First-principles data

## triclinic Ba3Cr2O7 in #2
r²SCAN+U results
electrons per atom (filled shells, Ba 5p): 5.8
band centre from the valence band top (filled shells, Ba 5p): -10.89 eV
electrons per atom (filled shells, Cr 3d): 4.0
band centre from the valence band top (filled shells, Cr 3d): -3.11 eV
electrons per atom (filled shells, O 2p): 5.1
band centre from the valence band top (filled shells, O 2p): -2.56 eV

## ZnP2S6 in C2/c
r2SCAN results
nearest neighbours (P–S): 1.98 Å
nearest neighbours (Zn–S): 2.32 Å

## tetragonal Mg2NiAuN in #123
HSE06 results
sizes of the largest moments within atomic spheres (Ni): 0.35 μB

## hexagonal CePdTl in #189
r2SCAN results
net magnetic moment: 0.0 μB/atom